When gaseous Co(NH2)(cod) (name: amido(1,5-cyclooctadiene)cobalt) is calculated with ωB97M-V//ωB97X-D3(BJ), the Co 3d AO contribution to the ionized MO (vertical ionization) is 73 %, the C 2p AO contribution to the ionized MO (vertical ionization) is 12 %, the N 2p AO contribution to the ionized MO (vertical ionization) is 11 % and the root-mean-square radius of the orbital emptied on vertical ionisation is 1.4 Å.
When the gas-phase dissociative electron attachment e⁻ + CrCp(CO)2(NO) → CrCp(CO)2⁻ + NO is calculated with PBE0-D3(BJ)//ωB97X-D3(BJ) (remark: not checked against measurements; the double hybrid and the other functionals disagree; a ground state's spin is unsure), the thermochemical threshold at 0 K is 1.38 eV.
We ran DFT (r2SCAN) on vacancy-mediated osmium diffusion in titanium nitride in Fm-3m, no. 225 (on N's site, paired with a vacancy of N) (remark: not checked against measurements; activation energies built on it missed their lab check) and found that its migration barrier in all three dimensions is 2.62 eV and its E_saddle,max (solute hops) − E_min (solute–vacancy pair) is 0.55 eV.
When a substitutional aluminum impurity at the yttrium site complexed with a substitutional hafnium impurity at the yttrium site in C-type yttrium oxide (charge -1, on the Y site with 6 O at 2.25 to 2.33 Å and the Y site with 6 O at 2.28 Å, atom: Al with 2 O at 1.77 to 1.79 Å, part of the defect) is calculated with DFT (r2SCAN), the QTAIM atomic charge of Al in the ground state is 1.15 e.
When the elementary step Al(CH3)ClI* → Al(CH3)I* + Cl* on D0₂₃-type ZrAl3(110) with Al termination is calculated with optB88-vdW//rev-vdW-DF2 (remark: this method puts whole depositions too far uphill), the reaction energy at infinite separation of the adsorbed species is -0.01 eV.
When the reaction Si3H8* → SiH3SiHSiH3* + H* on Si-terminated TaSi2(10-12) precovered with 7.9 CH3 per nm² (1.53 nm² cell) is calculated with r2SCAN+rVV10//rev-vdW-DF2 (remark: the same calculation in rev-vdW-DF2 missed its lab check on clean surfaces' barriers; the layer has a lower arrangement that the search missed; the saddle has no imaginary mode on a rigid slab; the surface itself rearranges; counts from the reactant's rearranged layer; the top may be too high, as its layer is in a higher form than the reactant's; the saddle is mainly another motion than the bond's breaking; it binds differently on the clean surface; further bonds break past the saddle), the transition-state destabilisation relative to the clean surface, both energies referenced to the gas (positive = less stable) is 2.14 eV.
We ran DFT (r2SCAN) on interstitial boron in dinickel silicide in Pnma, no. 62 (another low site, B next to 6 Ni and 3 Si, 1.30 Å from the nearest ideal Si site) and found that its q_Bader(B) is -0.84 e and its B Bader volume is 8.2 Å3.
When a Br atom (no bond to the surface; accepting 4 H bonds from N) of reacted HBr (split into Br (with no bond to the surface) and H (on N)) on AlN(10-10) with one NH2 on each surface Al atom and one H on each surface N atom (coverage 1.08 per nm²) is calculated with HSE06 ΔSCF on r2SCAN+rVV10 geometries (remark: its lab check passed, but had no case like this; other products may be lower), the Br 3d5/2 core-level binding energy (CLBE, from the surface's pre-adsorption vacuum level, aligned to one measured peak) is 71.67 eV.
We ran PBEsol on r2SCAN geometries on a substitutional palladium impurity at the iridium site in iridium monosilicide in Pnma, no. 62 (rich limits set by the pure elements or spontaneous vacancies, ignoring other compounds) (remark: not checked against measurements) and found that its defect formation energy of dissolved Pd, Ir-rich chemical potentials, bulk Pd reference is -0.17 eV and its defect formation energy of dissolved Pd, Si-rich chemical potentials, bulk Pd reference is -1.62 eV.
When a Zn atom (bonded to 4 O; 3.97 Å from the defect) at an O vacancy holding one H (charge +1; as H on metal; the missing O was bonded to 2 Ga and 1 Zn; nearest metals Ga at 1.5 Å, Ga at 2.1 Å, Zn at 2.3 Å, Ga at 3.3 Å and Ga at 3.4 Å) in gallium zinc oxide (amorphous, 1 Ga per 1 Zn) is calculated with DFT (r2SCAN) (remark: such values missed their lab check; a learned potential made the glass), the ⁶⁷Zn quadrupolar coupling constant C_Q is -26.0 MHz and the asymmetry parameter of the nuclear quadrupole interaction is 0.48.
We ran PBEsol on rescaled r2SCAN geometries on the Al-F complex (substitutional Al and off-center substitutional F on two Ru sites) in ruthenium in P6_3/mmc, no. 194 (96-site supercell, 3.19 Å apart, on lattice sites 2.65 Å apart, sharing no host neighbours, F beside 3 Ru) (remark: the same calculation in r2SCAN missed its lab check on indium's pairs in Cu and Ag; may include binding to the vacancy beside F; the interaction reaches far, so further shells and periodic images may matter) and found that its Eb (positive if bound) is 0.268 eV.
We ran transition-state theory on HSE06-D3(BJ)//r2SCAN+rVV10 on the etch step (*Si)2(*SiBr)SiBr + MeOH(g) → (*Si)2(*SiBr)Si(OCH3) + HBr(g) (MeOH replacing Br) on (2×1) Si(100) with one bromine atom chemisorbed on each atom of the surface dimers (1.18 nm² cell) (remark: r2SCAN+rVV10 missed its lab check on barriers; this method's largest rise lies between other states) and found that its log₁₀[r(1 Torr, 25 °C)/s⁻¹] for reaction from the gas phase (r per free site) is -11.5, its log₁₀[r(1 Torr, 250 °C)/s⁻¹] for reaction from the gas phase (r per free site) is -6.4, its log₁₀[r(1 Torr, 600 °C)/s⁻¹] for reaction from the gas phase (r per free site) is -3.5, its log₁₀ of the surface reaction rate constant k (s⁻¹) from the adsorbed state at 25 °C is -5.2 and its log₁₀ of the surface reaction rate constant k (s⁻¹) from the adsorbed state at 250 °C is 1.2.
We ran PBEsol ΔSCF on r2SCAN+rVV10 geometries on a C atom (bonded to 3 H and C; one of 3 alike) of intact adsorbed tBuNH2 on a-HfO2 with OH coverage of 6.7 nm⁻² (coverage 0.84 per nm²) (remark: not checked against measurements; one small patch, and a learned potential made the glass) and found that its core-level C 1s binding-energy shift (relative to C bonded to 3 H and C in gaseous tBuNH2) is -0.93 eV.
When a surface W atom (bonded to 10 W, and to O of the adsorbate; 0.1 Å above the adsorbate-free surface's top heavy atom) beside intact adsorbed RuCpEt(CO)2 on clean W(110) surface (coverage 0.88 per nm²) is calculated with r2SCAN ΔSCF on r2SCAN+rVV10 geometries (remark: its lab check passed, but had no case like this), the EB(W 4f7/2) (EF = 0, calibrated to one experimental line) is 31.41 eV, the ΔBE(W 4f7/2) vs. the substrate peak is 0.02 eV, the W 4f7/2 initial-state shift vs. the substrate line is 0.21 eV and the core-hole screening contribution to the W 4f7/2 BE shift relative to the substrate signal is -0.19 eV.
When an H atom (of a hydroxyl; nearest O at 0.968 and 2.10 Å; its O has Zn at 1.98 Å (which has 4 O), In at 2.17 Å (6 O)) at interstitial H (charge -1; as a hydroxyl; nearest metals Zn at 2.4 Å, In at 2.7 Å, In at 3.1 Å, Ga at 3.1 Å and Ga at 3.2 Å) in amorphous In-Ga-Zn oxide (In:Ga:Zn = 4:1:1) is calculated with HSE06 on r2SCAN geometries (remark: such values missed their lab check, which had only other elements; a learned potential made the glass; it may ionize in a larger cell; metals trap two of the electrons, and in HSE06 such forms are almost never as stable as charge +1; includes a lasting rearrangement of the glass), the ²H quadrupole coupling constant C_Q is 0.300 MHz and the asymmetry parameter of the nuclear quadrupole interaction is 0.04.
We ran HSE06 (relaxed in HSE06) on a V_O filled by one H in amorphous Sn-Zn-O, Sn:Zn = 1:1 (remark: a learned potential made the glass; not checked against measurements; the RPA puts such levels lower in energy; some of its traps are shallow in r2SCAN, and may ionise in a larger cell) and found that its standard deviation of the (+1/-1) charge transition level over sites is 0.36 eV and its standard deviation over sites of the transition level ε(+1/-1), including any exothermic hop at each charge is 0.23 eV.
When iodine trapped by the aluminum vacancy in Ni2Al3 in P-3m1, no. 164 (the lowest of the inequivalent Al sites, I next to 5 Ni and 6 Al, including the vacancy's formation, I taken from I2 gas, removed Al referred to the pure element) is calculated with r2SCAN+rVV10 on rescaled r2SCAN geometries (remark: not checked against measurements), the dissolution energy neglecting zero-point vibrations is 3.18 eV and the ΔE_sol (with r2SCAN ZPE correction) is 3.20 eV.
We ran r2SCAN+rVV10 on a substitutional beryllium impurity at the germanium site in Ge4Se3S in P-1, no. 2 (an ordered alloy, on the 2i site with 1 S + 2 Se neighbours at a mean 2.53 Å) and found that its Bader charge on Be for defect charge state q = 0 is 1.65 e.
When arsenic on the silicon sublattice at the Si-core 90° Shockley partial dislocation in silicon carbide in F-43m, no. 216 (Burgers vector 1/6⟨112⟩, line along ⟨110⟩, glide plane (111), core structure: glide set, with the double-period reconstruction, one defect per 12.3 Å of line) is calculated with HSE06 on r2SCAN geometries (remark: the same calculation in r2SCAN missed its lab check in Si), the segregation energy to the dislocation with EF at VBM + 0.64 eV, sign chosen so that positive means attraction is 0.86 eV and the segregation energy to the dislocation with EF at VBM + 2.23 eV, sign chosen so that positive means attraction is 0.86 eV.
We ran DFT (r2SCAN) on an O atom (bonded to 1 In, 1 Ga and 2 Zn; 3.62 Å from the defect) at interstitial H (charge +1; as a hydroxyl; nearest metals Ga at 2.4 Å, Ga at 2.5 Å, Zn at 2.6 Å, Zn at 2.7 Å and Ga at 2.9 Å) in amorphous In-Ga-Zn-O (In:Ga:Zn = 1:3:6) (remark: not checked against measurements; a learned potential made the glass; without the cell's charged background, about 0.2 eV higher per unit of positive charge; with the core hole its sign may differ) and found that its initial-state ΔBE(O 1s) vs. the O mean in the defect-free film is 0.31 eV and its initial-state O 1s core-level binding energy shift relative to the same atom in the defect-free structure is 0.10 eV.
When an O vacancy holding two H in amorphous InGaZnO4 of low density (4.75 g/cm³) is calculated with hybrid DFT (HSE06) (remark: a learned potential made the glass; not checked against measurements; the RPA puts such levels lower in energy), the standard deviation of the (+2/0) charge transition level over sites is 0.17 eV and the standard deviation over sites of the transition level ε(+2/0), including any exothermic hop at each charge is 0.18 eV.
When the band of the Si-O stretch of OH bonded to Si (mixed with the motion of the slab's own bonds; the lower in wavenumber of 2 such; 2 modes per cell) at the reacting site after the step O-H* + SiMe3(NC4H8) → O-SiMe2(NC4H8)* + CH4 on α-cristobalite SiO2(101) with 4.9 single silanols per nm² (1.6 nm² cell) is calculated with r2SCAN+rVV10 (remark: the product may have lower forms), the average bond length for the stretching mode is 1.629 Å, the axial component of the bond's Cartesian interatomic force constant is 26.2 eV/Å² and the share of the assigned vibration in the band is 65 %.
When interfacial Cr at coincident Mo(110)/3C-SiC(111) (Si-terminated) (one solute atom per 0.84 nm², matched at 6:5 surface cells, rotated by 19.5°, SiC strained by 2.3% and 0.2%) is calculated with DFT (r2SCAN) (remark: not checked against measurements; an idealized interface, with no sites tried inside the SiC), the segregation energy at the most stable site, relative to a substitutional site in bulk Mo (negative = favorable segregation) is -0.32 eV.
We ran DFT (r2SCAN) on an O atom (bonded to 2 In and 2 Ga; 3.78 Å from the defect) at interstitial H (charge +1; as a hydroxyl; nearest metals Ga at 2.5 Å, In at 2.6 Å, In at 2.8 Å, In at 3.1 Å and In at 3.3 Å) in amorphous In-Ga-Zn-O (In:Ga:Zn = 3:2:1) (remark: such values missed their lab check; a learned potential made the glass) and found that its nuclear quadrupole coupling constant C_Q of ¹⁷O is -3.77 MHz and its asymmetry parameter of the nuclear quadrupole interaction is 0.46.